First-principles data

[PBEsol] Yb-doped wurtzite AlN with Yb on 4.17% of cation sites, unstressed single-domain crystal, disorder represented by a single Al46Yb2N48 quasirandom cell (remark: not checked against measurements): piezoelectric constant e33 = 1.66 C/m2, piezoelectric constant e31 = -0.65 C/m2, piezoelectric constant e15 = -0.35 C/m2, effective piezoelectric stress coefficient e31,f of a clamped film = -1.22 C/m2
[LDA] Zn and Zr co-doped wurtzite AlN (8.33% and 8.33% of cation sites, respectively), (0001) film, equibiaxial strain +1%, one SQS realization (Al40Zn4Zr4N48), single polarization domain (remark: not checked against measurements): piezoelectric constant e33 = 2.19 C/m2, piezoelectric constant e31 = -0.67 C/m2, piezoelectric constant e15 = -0.30 C/m2, effective piezoelectric stress coefficient e31,f of a clamped film = -1.61 C/m2
[PBEsol] Gd-doped wurtzite AlN with Gd on 16.7% of cation sites, (0001) film, equibiaxial strain +2%, one SQS realization (Al40Gd8N48), single polarization domain (remark: not checked against measurements): piezoelectric constant e33 = 2.13 C/m2, piezoelectric constant e31 = -0.64 C/m2, piezoelectric constant e15 = -0.27 C/m2, effective piezoelectric stress coefficient e31,f of a clamped film = -1.59 C/m2
[r²SCAN+rVV10] Sc-doped wurtzite GaN with Sc on 8.33% of cation sites, (0001) film, equibiaxial strain +1%, one SQS realization (Ga44Sc4N48), single polarization domain (remark: not checked against measurements): piezoelectric constant e33 = 1.16 C/m2, piezoelectric constant e31 = -0.39 C/m2, piezoelectric constant e15 = -0.24 C/m2, effective piezoelectric stress coefficient e31,f of a clamped film = -0.75 C/m2
[r²SCAN+rVV10] polar orthorhombic (Pca21) Hf0.5Zr0.5O2 with Ga on 9.38% of the cation sites and V on 9.38% of the cation sites, stress-free, one quasi-random Hf13Zr13Ga3V3O64 cell, single domain, axis 1 the long one and 3 along the polarization as counted from fluorite (remark: not checked against measurements): piezoelectric constant e33 = -1.44 C/m2, piezoelectric constant e31 = -3.33 C/m2, piezoelectric constant e32 = -1.97 C/m2, piezoelectric constant e15 = -0.69 C/m2, piezoelectric constant e24 = 0.66 C/m2
[LDA] Zn and Ge co-doped wurtzite AlN (8.33% and 8.33% of cation sites, respectively), unstressed single-domain crystal, disorder represented by a single Al40Zn4Ge4N48 quasirandom cell (remark: not checked against measurements): piezoelectric constant e33 = 1.51 C/m2, piezoelectric constant e31 = -0.63 C/m2, piezoelectric constant e15 = -0.37 C/m2, effective piezoelectric stress coefficient e31,f of a clamped film = -1.08 C/m2
[LDA] polar orthorhombic (Pca21) HfO2 with Al on 6.25% of the cation sites and V on 6.25% of the cation sites, stress-free, one quasi-random Hf28Al2V2O64 cell, single domain, axis 1 the long one and 3 along the polarization as counted from fluorite (remark: not checked against measurements): piezoelectric constant e33 = -1.78 C/m2, piezoelectric constant e31 = -2.27 C/m2, piezoelectric constant e32 = -1.73 C/m2, piezoelectric constant e15 = -0.26 C/m2, piezoelectric constant e24 = 0.88 C/m2
[r²SCAN+rVV10] wurtzite AlN with Mg on 16.7% of the cation sites and Ti on 16.7% of the cation sites, (0001) film at 0% biaxial strain, one quasi-random Al32Mg8Ti8N48 cell, single domain (remark: not checked against measurements): piezoelectric constant e33 = 1.90 C/m2, piezoelectric constant e31 = -0.59 C/m2, piezoelectric constant e15 = -0.23 C/m2, effective piezoelectric stress coefficient e31,f of a clamped film = -1.48 C/m2
[PBEsol] polar orthorhombic (Pca21) ZrO2 with Ba on 6.25% of the cation sites and compensating vacancies on 3.12% of the O sites, (001) film at -2% biaxial strain, one quasi-random Zr30Ba2O62 cell, single domain, axis 1 the long one and 3 along the polarization as counted from fluorite (remark: not checked against measurements; functionals disagree widely): piezoelectric constant e33 = -1.09 C/m2
[LDA] polar Pca2₁ phase of ZrO2 with 6.25 cat.% La and compensating vacancies on 1.56% of O sites, coherently strained (001) film, +2% biaxial, disorder represented by one Zr30La2O63 quasirandom cell, single ferroelectric domain, 1-axis long, 3-axis parallel to the fluorite-referenced polarization (remark: not checked against measurements): piezoelectric constant e33 = -2.27 C/m2, piezoelectric constant e31 = -2.15 C/m2, piezoelectric constant e32 = -1.93 C/m2, piezoelectric constant e15 = -0.45 C/m2, piezoelectric constant e24 = 0.57 C/m2
[HSE06] Lu-doped wurtzite AlN with Lu on 41.7% of cation sites, unstressed single-domain crystal, disorder represented by a single Al28Lu20N48 quasirandom cell (remark: not checked against measurements): piezoelectric constant e33 = 2.30 C/m2, piezoelectric constant e31 = -0.72 C/m2, piezoelectric constant e15 = -0.28 C/m2, effective piezoelectric stress coefficient e31,f of a clamped film = -2.23 C/m2
[PBEsol] Sc-doped wurtzite GaN with Sc on 16.7% of cation sites, unstressed single-domain crystal, disorder represented by a single Ga40Sc8N48 quasirandom cell (remark: not checked against measurements): piezoelectric constant e33 = 1.16 C/m2, piezoelectric constant e31 = -0.48 C/m2, piezoelectric constant e15 = -0.28 C/m2, effective piezoelectric stress coefficient e31,f of a clamped film = -0.92 C/m2
[HSE06] Ca-doped wurtzite Zn0.67Mg0.33O with Ca on 4.17% of cation sites, unstressed single-domain crystal, disorder represented by a single Zn30Mg16Ca2O48 quasirandom cell (remark: not checked against measurements): piezoelectric constant e33 = 1.40 C/m2, piezoelectric constant e31 = -0.59 C/m2, piezoelectric constant e15 = -0.42 C/m2, effective piezoelectric stress coefficient e31,f of a clamped film = -1.35 C/m2
[r²SCAN+rVV10] Mg-doped wurtzite ZnO with Mg on 50% of cation sites, (0001) film, equibiaxial strain -3%, one SQS realization (Zn24Mg24O48), single polarization domain (remark: not checked against measurements): piezoelectric constant e33 = 1.08 C/m2, piezoelectric constant e31 = -0.76 C/m2, piezoelectric constant e15 = -0.62 C/m2, effective piezoelectric stress coefficient e31,f of a clamped film = -1.24 C/m2
[r²SCAN] Sc- and Ta-codoped o-Hf0.5Zr0.5O2 (Pca2₁), Sc at 3.12% and Ta at 3.12% of the cation sublattice, no applied stress, random alloy modelled by one Hf15Zr15ScTaO64 SQS, single-domain, axis convention: 1 the longest axis, 3 parallel to P on the fluorite-referenced branch (remark: not checked against measurements): piezoelectric constant e33 = -1.38 C/m2, piezoelectric constant e31 = -2.01 C/m2, piezoelectric constant e32 = -1.68 C/m2, piezoelectric constant e15 = -0.33 C/m2, piezoelectric constant e24 = 0.67 C/m2
[HSE06] wurtzite ZnO with Mg on 58.3% of the cation sites, stress-free, one quasi-random Mg28Zn20O48 cell, single domain (remark: not checked against measurements): piezoelectric constant e33 = 1.47 C/m2, piezoelectric constant e31 = -0.61 C/m2, piezoelectric constant e15 = -0.42 C/m2, effective piezoelectric stress coefficient e31,f of a clamped film = -1.41 C/m2